Relaxed structures from a DFT study of Ge on Ga's site at the perfect basal screw dislocation in GaN (P63mc)

They can include metastable forms and reference structures, such as a clean host or a free molecule. Learned potentials proposed many of the starting structures, and made any amorphous part.

The defect in the dipole's cell (Ga287GeN288, charge -1), relaxed in r2SCAN:
576
Lattice="16.6421 -15.5336 1.5917 16.5744 15.5336 -1.592 0 0 12.7345" pbc="T T T"
N 23.268 7.444 -0.688
Ga 10.366 8.081 -0.626
N 12.209 7.45 -0.474
Ga 21.433 8.093 -0.516
N 21.434 10.042 -0.497
Ga 12.211 10.668 -0.487
N 21.429 4.875 -0.404
Ga 12.219 5.499 -0.416
N 17.739 7.46 -0.408
Ga 15.897 8.094 -0.399
N 15.901 10.042 -0.403
Ga 17.739 10.682 -0.397
N 15.905 4.865 -0.313
Ga 17.735 5.514 -0.317
N 17.735 12.631 -0.324
Ga 15.896 13.267 -0.299
N 12.207 2.262 -0.182
Ga 21.418 2.931 -0.233
N 17.734 2.276 -0.14
Ga 15.892 2.916 -0.145
N 15.93 -0.316 0.137
Ga 17.756 0.327 0.117
N 21.448 -0.317 0.207
Ga 12.239 0.317 0.18
N 3.86 2.276 0.207
Ga 29.742 2.912 0.188
N 17.768 -2.901 0.325
Ga 15.928 -2.268 0.3
Ga 23.262 0.344 0.306
N 26 2.247 0.34
N 12.245 -2.918 0.389
Ga 21.464 -2.276 0.423
N 10.43 -0.324 0.376
Ga 10.412 -2.268 0.531
N 23.298 -2.897 0.635
Ga 7.61 2.902 0.561
N 7.614 4.853 0.612
Ga 26.054 5.492 0.625
N 10.404 -5.499 0.65
Ga 23.31 -4.853 0.659
N 27.014 -5.501 0.94
Ga 6.701 -4.847 0.936
Ga 24.204 8.088 0.882
N 6.69 -2.895 0.962
Ga 24.225 2.902 1.033
N 24.222 4.853 0.978
Ga 9.444 5.488 0.966
N 9.433 7.442 0.952
Ga 27.022 -2.271 1.06
N 20.5 7.461 1.089
Ga 13.135 8.086 1.125
N 13.14 10.034 1.11
Ga 20.505 10.682 1.112
N 28.855 -2.919 1.202
Ga 4.855 -2.268 1.174
N 27.039 -0.326 1.212
N 9.395 2.248 1.245
N 13.149 4.859 1.2
Ga 20.499 5.516 1.193
N 14.977 7.453 1.193
Ga 18.661 8.099 1.178
N 18.664 10.046 1.186
Ga 14.976 10.677 1.191
Ga 6.645 0.352 1.315
N 18.664 4.874 1.275
Ga 14.981 5.504 1.267
N 14.976 12.625 1.277
Ga 18.659 13.27 1.277
N 4.837 -0.319 1.39
Ga 28.85 0.317 1.409
N 20.467 2.274 1.377
Ga 13.136 2.912 1.399
Ga 18.645 2.925 1.437
N 32.536 -0.317 1.454
Ga 1.149 0.33 1.479
N 14.974 2.27 1.462
N 15.001 -13.263 1.72
N 18.686 -0.315 1.732
Ga 14.999 0.321 1.712
Ga 18.68 -12.611 1.75
N 13.177 -0.323 1.787
Ga 20.51 0.335 1.752
N 28.815 2.262 1.771
Ga 4.795 2.926 1.839
N 18.698 -10.66 1.911
Ga 15.016 -10.03 1.918
N 15.008 -2.908 1.907
Ga 18.692 -2.268 1.91
Ga 26.99 2.908 1.934
N 13.181 -10.674 1.982
Ga 20.535 -10.022 1.999
N 15.009 -8.08 1.991
Ga 18.695 -7.439 2.008
N 18.697 -5.488 1.999
Ga 15.008 -4.858 1.993
N 20.529 -2.902 2.014
Ga 13.169 -2.272 1.954
N 24.294 -0.317 2.031
Ga 9.444 0.32 1.959
N 6.59 2.243 2.025
N 20.534 -8.072 2.096
Ga 13.169 -7.446 2.058
N 13.171 -5.498 2.073
Ga 20.539 -4.857 2.074
N 9.465 -8.089 2.231
N 9.463 -2.906 2.164
Ga 24.25 -2.262 2.237
N 26.999 4.852 2.174
Ga 6.664 5.488 2.194
Ga 24.237 -7.451 2.303
N 24.244 -5.496 2.272
Ga 9.472 -4.855 2.256
N 7.633 -5.493 2.505
Ga 26.082 -4.86 2.519
Ga 7.64 -2.255 2.543
N 23.268 7.445 2.494
N 26.073 -2.91 2.61
N 10.391 4.85 2.598
Ga 23.274 5.492 2.58
Ga 10.366 8.081 2.558
N 12.209 7.449 2.71
Ga 21.433 8.095 2.667
N 21.435 10.045 2.687
Ga 12.211 10.667 2.696
N 3.922 -2.901 2.765
Ga 29.78 -2.272 2.821
N 7.687 -0.313 2.754
Ga 26.057 0.318 2.811
N 23.195 2.237 2.75
Ga 10.378 2.906 2.834
N 21.43 4.875 2.778
Ga 12.22 5.499 2.768
N 17.739 7.459 2.777
Ga 15.897 8.093 2.785
N 15.901 10.042 2.782
Ga 17.739 10.683 2.786
Ga 21.405 2.924 2.937
N 15.906 4.865 2.871
Ga 17.738 5.511 2.862
N 17.735 12.632 2.861
Ga 15.896 13.267 2.885
N 2.077 -0.315 3.046
N 29.785 -0.324 2.986
Ga 3.902 0.341 3.03
N 12.209 2.263 3.001
N 17.727 2.274 3.05
Ga 15.893 2.916 3.04
Ga 31.609 0.323 3.063
N 17.757 -13.258 3.32
Ga 15.926 -12.618 3.327
N 15.928 -0.318 3.321
Ga 17.755 0.326 3.298
N 21.446 -0.32 3.391
Ga 12.24 0.317 3.364
N 3.859 2.276 3.391
Ga 29.747 2.913 3.372
N 15.939 -10.668 3.496
Ga 17.775 -10.025 3.508
N 17.768 -2.903 3.509
Ga 15.928 -2.269 3.483
Ga 23.257 0.347 3.476
N 26.006 2.248 3.523
N 21.464 -10.656 3.592
Ga 12.256 -10.032 3.598
N 17.772 -8.074 3.593
Ga 15.932 -7.442 3.583
N 15.933 -5.492 3.586
Ga 17.772 -4.855 3.582
N 12.246 -2.918 3.573
Ga 21.464 -2.274 3.605
N 10.431 -0.324 3.559
N 12.241 -8.082 3.657
Ga 21.466 -7.444 3.702
N 21.47 -5.49 3.682
Ga 12.244 -4.864 3.671
Ga 10.412 -2.267 3.715
Ga 7.611 2.902 3.745
Ga 10.401 -7.448 3.808
N 10.404 -5.498 3.834
Ga 23.31 -4.852 3.842
N 23.299 -2.896 3.817
N 7.614 4.853 3.796
Ga 26.056 5.494 3.806
N 23.303 -8.091 3.873
N 27.015 -5.501 4.124
Ga 6.701 -4.846 4.12
N 6.69 -2.893 4.146
Ga 9.444 5.489 4.149
N 9.432 7.442 4.136
Ga 24.205 8.089 4.062
Ga 27.023 -2.271 4.242
Ga 24.231 2.905 4.194
N 24.223 4.854 4.16
N 20.501 7.461 4.275
Ga 13.135 8.086 4.309
N 13.139 10.034 4.294
Ga 20.505 10.682 4.296
N 28.856 -2.919 4.386
Ga 4.854 -2.269 4.357
N 27.039 -0.326 4.394
N 9.395 2.248 4.428
N 13.15 4.859 4.384
Ga 14.982 5.503 4.45
Ga 20.5 5.516 4.367
N 14.977 7.453 4.377
Ga 18.661 8.098 4.361
N 18.664 10.046 4.369
Ga 14.976 10.676 4.375
Ga 6.645 0.352 4.498
N 18.665 4.872 4.459
N 14.975 12.625 4.461
Ga 18.659 13.27 4.461
N 4.837 -0.319 4.573
N 32.536 -0.317 4.638
Ga 28.85 0.316 4.592
N 14.974 2.27 4.648
N 20.467 2.273 4.582
Ga 13.137 2.912 4.584
Ga 18.645 2.924 4.618
Ga 1.148 0.33 4.663
N 15.004 -13.263 4.905
Ga 18.68 -12.611 4.934
N 18.685 -0.318 4.915
Ga 14.999 0.321 4.895
Ga 20.509 0.333 4.932
N 13.177 -0.323 4.971
N 28.817 2.262 4.955
Ga 4.795 2.926 5.022
N 18.698 -10.66 5.094
Ga 15.017 -10.03 5.101
N 15.008 -2.909 5.091
Ga 13.169 -2.272 5.138
Ga 18.692 -2.27 5.092
Ga 9.444 0.319 5.142
Ga 26.994 2.909 5.113
N 13.183 -10.674 5.165
Ga 20.535 -10.021 5.182
N 15.009 -8.08 5.175
Ga 13.169 -7.446 5.242
Ga 18.695 -7.439 5.192
N 18.698 -5.488 5.183
Ga 15.009 -4.859 5.176
N 20.53 -2.901 5.197
N 24.293 -0.315 5.217
N 6.59 2.243 5.208
N 20.534 -8.072 5.279
N 13.172 -5.498 5.257
Ga 20.539 -4.857 5.257
N 9.463 -2.906 5.348
N 9.466 -8.088 5.414
Ga 9.472 -4.855 5.439
Ga 24.251 -2.26 5.418
N 27 4.853 5.357
Ga 6.664 5.488 5.377
Ga 24.237 -7.45 5.486
N 24.243 -5.494 5.455
N 7.634 -5.492 5.689
Ga 26.082 -4.86 5.703
Ga 7.64 -2.255 5.727
N 23.268 7.446 5.677
Ga 10.366 8.082 5.741
N 26.073 -2.909 5.793
N 10.39 4.851 5.781
Ga 23.278 5.499 5.757
N 3.922 -2.901 5.949
N 7.687 -0.313 5.938
N 23.198 2.235 5.939
N 12.208 7.45 5.893
Ga 21.433 8.093 5.85
N 21.434 10.042 5.873
Ga 12.211 10.668 5.88
Ga 29.779 -2.272 6.005
Ga 26.057 0.316 5.991
Ga 10.377 2.906 6.017
N 21.433 4.878 5.963
Ga 12.219 5.499 5.951
Ga 17.738 5.511 6.042
N 17.74 7.458 5.961
Ga 15.898 8.093 5.969
N 15.901 10.042 5.965
Ga 17.739 10.682 5.97
N 17.735 12.631 6.045
Ga 21.421 2.934 6.107
N 15.908 4.863 6.056
Ga 15.896 13.267 6.069
N 2.077 -0.315 6.23
N 29.783 -0.323 6.17
Ga 3.902 0.341 6.214
Ga 31.608 0.323 6.248
N 12.207 2.262 6.184
N 17.737 2.272 6.24
Ga 15.894 2.914 6.225
N 17.757 -13.258 6.504
Ga 15.926 -12.618 6.512
N 15.929 -0.318 6.505
Ga 12.239 0.317 6.547
Ga 17.755 0.322 6.479
N 21.443 -0.314 6.578
N 3.86 2.276 6.574
Ga 29.744 2.912 6.558
N 15.939 -10.668 6.68
Ga 17.775 -10.025 6.692
N 17.768 -2.902 6.693
Ga 15.927 -2.269 6.667
N 10.43 -0.325 6.743
Ga 23.258 0.346 6.662
N 26.011 2.248 6.705
N 21.463 -10.656 6.775
Ga 12.258 -10.032 6.781
N 12.242 -8.082 6.841
N 17.772 -8.074 6.776
Ga 15.932 -7.442 6.767
N 15.933 -5.492 6.77
Ga 17.772 -4.855 6.766
N 12.246 -2.918 6.756
Ga 21.464 -2.275 6.787
Ga 21.467 -7.443 6.885
N 21.47 -5.489 6.865
Ga 12.244 -4.864 6.854
Ga 10.412 -2.268 6.899
Ga 7.61 2.902 6.928
Ga 10.402 -7.447 6.991
N 10.404 -5.497 7.018
Ga 23.311 -4.85 7.025
N 23.3 -2.891 7.001
N 7.614 4.853 6.979
Ga 26.065 5.498 6.988
N 23.303 -8.09 7.057
Ga 24.203 8.085 7.248
N 27.014 -5.5 7.308
Ga 6.701 -4.848 7.304
N 6.69 -2.895 7.33
Ga 24.252 2.923 7.347
N 24.225 4.86 7.341
Ga 9.444 5.489 7.333
N 9.432 7.442 7.319
Ga 27.021 -2.27 7.426
Ga 4.855 -2.268 7.541
Ga 20.493 5.511 7.542
N 20.503 7.45 7.463
Ga 13.134 8.087 7.492
Ga 18.661 8.097 7.545
N 13.139 10.035 7.477
Ga 20.505 10.683 7.479
N 28.854 -2.918 7.57
N 27.033 -0.325 7.579
N 9.394 2.248 7.612
N 13.149 4.859 7.567
N 18.666 4.869 7.645
Ga 14.98 5.504 7.632
N 14.977 7.453 7.56
N 18.666 10.044 7.553
Ga 14.976 10.677 7.558
N 14.975 12.625 7.645
Ga 18.659 13.27 7.644
Ga 6.645 0.352 7.682
N 4.837 -0.319 7.757
N 32.536 -0.317 7.822
Ga 1.148 0.33 7.847
Ga 28.846 0.317 7.776
N 14.971 2.27 7.829
N 20.492 2.288 7.814
Ga 13.134 2.912 7.766
Ga 18.628 2.927 7.811
N 15.002 -13.263 8.089
Ga 18.68 -12.611 8.118
N 18.685 -0.314 8.1
Ga 14.998 0.321 8.079
Ga 20.512 0.302 8.128
N 28.811 2.262 8.141
N 13.176 -0.323 8.155
Ga 4.795 2.926 8.206
N 18.698 -10.66 8.278
Ga 15.017 -10.03 8.286
N 15.008 -2.908 8.275
Ga 13.169 -2.272 8.322
Ga 18.69 -2.272 8.276
Ga 9.444 0.32 8.326
Ga 26.987 2.909 8.305
N 13.182 -10.674 8.35
Ga 20.535 -10.021 8.366
N 15.009 -8.079 8.359
Ga 13.169 -7.446 8.426
Ga 18.695 -7.439 8.375
N 13.172 -5.498 8.441
N 18.697 -5.487 8.367
Ga 15.009 -4.859 8.36
Ga 20.538 -4.858 8.44
N 20.529 -2.902 8.379
N 24.281 -0.297 8.409
N 6.59 2.243 8.392
N 20.534 -8.071 8.463
N 9.463 -2.908 8.532
N 26.998 4.852 8.543
N 9.466 -8.087 8.598
N 24.243 -5.494 8.638
Ga 9.472 -4.856 8.623
Ga 24.248 -2.254 8.603
Ga 6.664 5.488 8.561
Ga 24.237 -7.451 8.669
N 7.633 -5.496 8.875
Ga 26.081 -4.857 8.886
Ga 7.64 -2.255 8.911
Ga 23.293 5.484 8.948
N 23.261 7.429 8.863
Ga 10.366 8.082 8.925
N 26.07 -2.905 8.977
N 10.39 4.851 8.965
Ga 21.433 8.097 9.035
N 3.922 -2.901 9.133
N 7.687 -0.313 9.121
Ga 12.219 5.5 9.135
N 12.208 7.45 9.077
N 17.738 7.459 9.143
N 15.901 10.042 9.149
N 21.435 10.043 9.055
Ga 12.21 10.669 9.063
Ga 29.779 -2.272 9.188
Ga 26.052 0.32 9.178
N 23.13 2.251 9.162
Ga 10.377 2.906 9.201
N 21.426 4.81 9.155
N 15.905 4.865 9.238
Ga 17.734 5.516 9.228
Ga 15.895 8.094 9.152
Ga 17.739 10.682 9.153
N 17.735 12.631 9.228
Ge 21.404 2.917 9.308
Ga 15.896 13.267 9.252
N 2.077 -0.315 9.413
N 29.783 -0.323 9.353
Ga 3.902 0.341 9.398
Ga 31.608 0.323 9.431
N 12.207 2.262 9.368
N 17.722 2.274 9.418
Ga 15.884 2.916 9.407
N 17.757 -13.258 9.687
Ga 15.926 -12.618 9.696
N 15.928 -0.318 9.689
Ga 12.239 0.317 9.731
Ga 17.752 0.325 9.666
Ga 29.744 2.913 9.741
N 21.443 -0.331 9.765
N 3.86 2.276 9.758
N 15.939 -10.668 9.864
Ga 17.775 -10.025 9.876
N 12.246 -2.918 9.94
N 17.768 -2.9 9.878
Ga 15.927 -2.269 9.851
N 10.43 -0.325 9.926
Ga 23.255 0.319 9.878
N 25.974 2.25 9.886
N 21.464 -10.656 9.959
Ga 12.257 -10.033 9.966
N 12.241 -8.083 10.025
N 17.772 -8.074 9.96
Ga 15.932 -7.442 9.95
N 15.934 -5.491 9.954
N 21.469 -5.489 10.049
Ga 12.244 -4.864 10.038
Ga 17.772 -4.854 9.951
Ga 21.462 -2.289 9.974
Ga 21.466 -7.443 10.069
Ga 10.411 -2.268 10.082
Ga 7.61 2.902 10.112
N 23.303 -8.09 10.24
Ga 10.401 -7.448 10.177
N 10.404 -5.498 10.202
Ga 23.311 -4.853 10.209
N 23.299 -2.895 10.184
N 7.614 4.853 10.163
Ga 26.057 5.492 10.176
Ga 24.202 8.085 10.433
N 27.014 -5.499 10.491
Ga 6.701 -4.846 10.487
N 6.69 -2.894 10.513
N 24.219 4.85 10.531
Ga 9.444 5.489 10.516
N 9.432 7.442 10.503
Ga 27.021 -2.268 10.61
Ga 24.22 2.901 10.605
N 20.503 7.45 10.636
Ga 4.855 -2.268 10.725
N 14.976 7.454 10.744
Ga 13.134 8.087 10.676
Ga 18.661 8.097 10.728
N 13.139 10.035 10.66
N 18.666 10.044 10.736
Ga 14.975 10.677 10.742
Ga 20.505 10.683 10.663
N 28.854 -2.918 10.753
N 27.034 -0.322 10.762
N 9.394 2.248 10.796
N 13.148 4.859 10.75
N 18.66 4.874 10.826
Ga 14.98 5.505 10.817
Ga 20.489 5.515 10.759
N 14.975 12.625 10.828
Ga 18.659 13.27 10.827
N 4.837 -0.319 10.941
Ga 6.645 0.352 10.866
N 20.492 2.301 10.89
N 32.536 -0.317 11.005
Ga 1.148 0.33 11.03
Ga 28.848 0.317 10.959
N 14.97 2.27 11.014
Ga 13.133 2.912 10.951
Ga 18.629 2.932 10.982
N 15.002 -13.263 11.272
Ga 18.68 -12.611 11.301
N 13.176 -0.323 11.338
N 18.69 -0.307 11.283
Ga 14.998 0.321 11.263
Ga 20.516 0.319 11.305
N 28.807 2.263 11.32
Ga 4.795 2.926 11.39
N 13.182 -10.674 11.534
N 18.698 -10.66 11.462
Ga 15.017 -10.03 11.469
Ga 20.535 -10.021 11.549
N 15.009 -8.079 11.542
Ga 15.008 -4.858 11.544
N 15.008 -2.908 11.459
Ga 13.168 -2.272 11.505
Ga 18.692 -2.268 11.462
Ga 9.444 0.319 11.509
Ga 26.981 2.908 11.485
N 20.534 -8.072 11.646
Ga 13.169 -7.446 11.61
Ga 18.695 -7.439 11.559
N 13.172 -5.498 11.624
N 18.697 -5.488 11.551
Ga 20.538 -4.859 11.626
N 20.528 -2.904 11.567
N 24.289 -0.318 11.586
N 6.59 2.243 11.575
N 9.462 -2.907 11.715
N 26.996 4.851 11.726
Ga 6.665 5.488 11.745
N 9.463 -8.091 11.781
N 24.243 -5.495 11.822
Ga 9.472 -4.856 11.807
Ga 24.25 -2.265 11.79
Ga 24.237 -7.451 11.854
N 7.632 -5.496 12.055
Ga 26.082 -4.859 12.07
Ga 7.64 -2.255 12.095
N 10.39 4.851 12.149
Ga 23.276 5.495 12.136
N 26.073 -2.908 12.161
N 3.922 -2.901 12.316
N 7.687 -0.313 12.305
N 23.198 2.236 12.308
Ga 29.779 -2.271 12.371
Ga 26.058 0.319 12.365
Ga 10.377 2.906 12.385
N 29.783 -0.322 12.536
N 2.077 -0.315 12.596
Ga 3.902 0.341 12.581
Ga 31.608 0.323 12.614
N 17.757 -13.258 12.871
Ga 15.926 -12.618 12.879
N 15.939 -10.668 13.047
N 21.464 -10.656 13.143
Ga 12.255 -10.033 13.149
Ga 17.775 -10.025 13.059
N 17.772 -8.075 13.144
Ga 15.932 -7.442 13.134
N 15.934 -5.491 13.137
Ga 17.772 -4.854 13.134
N 12.24 -8.083 13.208
N 21.47 -5.491 13.233
Ga 12.243 -4.864 13.222
Ga 21.466 -7.444 13.253
N 23.303 -8.091 13.424
Ga 10.4 -7.449 13.36
